Q: What does optB88-vdW//rev-vdW-DF2 give for the splitting of an adsorbed NHNH molecule into 2 NH adspecies on Ru(0001) (remark: not checked against measurements)?
A: The energy of reaction with all species adsorbed separately is -2.27 eV.